AuHf3SnZr3 [#146]
functional: LDA
remark: doubtful: it includes the strain energy of another functional's geometry
formation energy referenced to the Pm-3 phases of Zr6AuSn and Hf6AuSn: 3.433 meV atom⁻¹